optB88-vdW//r2SCAN+rVV10 predicts that the reaction [C2H3O2]* + Mo(NtBu)2(NMe2)2 → NMe2* + [C2H3O2]Mo(NtBu)2(NMe2)* (Mo(NtBu)2(NMe2)2 = bis(tert-butylimido)bis(dimethylamido)molybdenum) at a full inhibitor layer of acetic acid (bound by AcOH → C2H3O2* + ½ H2; 5.6 per nm²), less one molecule per cell, on pristine (100) surface of TiN (slab cell with a surface area of 1.78 nm²) (remark: not checked against measurements; other bonds change too) has an apparent barrier (transition state vs. separated reactants) of 0.80 eV, an energy barrier with respect to the adsorbed state of 2.19 eV and a reaction energy from the separated reactants to the adsorbed products of -0.37 eV.